ZrHf2Te4SSe [Cm] by HSE06+D3(BJ) -> formation energy -1.22 eV per atom
Al5PtWTi [Pmm2] by AM05 -> formation energy -0.41 eV per atom
WTaTi2C4 [P2/m] by PET-OMat-S (machine-learned potential) -> shear modulus (Hill average) 181.9 GPa, Young's modulus (Hill average) 450.1 GPa, Poisson's ratio (Hill average) 0.237, longitudinal speed of sound in a polycrystal 7.253 km/s, transverse speed of sound in a polycrystal 4.258 km/s, elastic Debye temperature 641.4 K
Mo3Al2Cu3 [P-4m2] by HSE06 hybrid DFT -> volume 14.0 Å³ per atom
CdSiBi2 [I-42d], -1% uniaxial strain along [100] by HSE06 hybrid DFT -> calculated band gap 0.00 eV
MoSSe [Cm], +2.25% biaxial strain in the (100) plane by r2SCAN+D3(BJ) -> energy relative to the unstrained cell 14.76 meV/atom, mean in-plane stress, positive in tension 5.313 GPa
BaSrI2Br2 [Pmn21] by r2SCAN+D3(BJ) (remark: doubtful: it includes the strain energy of another functional's geometry) -> formation energy -2.52 eV per atom
InScSe3 [P21/m] by WC (remark: doubtful: it includes the strain energy of another functional's geometry) -> formation energy -1.09 eV per atom
WO3 [Pbcm], +1.5% uniaxial strain along [100] by DFT (PBEsol) (remark: without LO-TO splitting) -> highest zone-center phonon 1039 cm⁻¹
Hf4SbAs3Bi4 [I4mm] by PET-OMat-S (machine-learned potential) -> highest zone-centre vibration of the computed cell 184.0 cm⁻¹
ZnHg3SnS5 [R3m] by r2SCAN meta-GGA -> volume 25.9 Å³ per atom
YBiCu2O4 [P-6m2], 2 + 2 superlattice by DFT (PBEsol) -> electron effective mass 0.56 electron masses
Zn3BeTe4 [P3m1] by DFT (PBEsol) -> formation energy -0.36 eV per atom
Te4Sb3AsBr4 [Cm], on the lattice of Te4Sb3AsI4 by HSE06+D3(BJ) -> calculated smallest direct gap 1.160 eV
BaS2O6 [R3] by r2SCAN meta-GGA (remark: doubtful: it includes the strain energy of another functional's geometry) -> formation energy -1.83 eV per atom
AlN [P42/mnm], +3% uniaxial strain along [110] by r2SCAN meta-GGA -> energy relative to the unstrained cell 9.273 meV/atom, uniaxial stress, positive in tension 9.428 GPa
hexagonal close-packed Ru by MACE-MPA-0 (machine-learned potential) -> lowest optical phonon at the zone centre (negative if imaginary) 180.3 cm⁻¹
Ru2MnTi [P4/mmm] by MACE-MPA-0 (machine-learned potential) -> volume 14.0 Å³ per atom
M'-LuTaO4 [P2/c] by DFT (PBEsol) (remark: without LO-TO splitting) -> highest zone-center phonon 805 cm⁻¹
RhAlF6 [R-3], -3% uniaxial strain along [1-100] by GLLB-SC -> calculated band gap 3.65 eV
AgScSSe [Cm] by DFT (PBEsol) -> bulk modulus 72 GPa
ε-InSe [P-6m2] by r2SCAN+D4 -> formation energy -0.67 eV per atom; vs lab value: InSe (phase not stated): formation enthalpy -118 kJ/mol (298.15 K)
SrLiNaSiO4 [I-4], -1% biaxial strain in the (001) plane by r2SCAN meta-GGA -> strain normal to the (001) plane 1.278 %
AlBAs2 [P-4m2], -0.75% biaxial strain in the (001) plane by DFT (PBEsol) (remark: without LO-TO splitting) -> highest zone-center phonon 628 cm⁻¹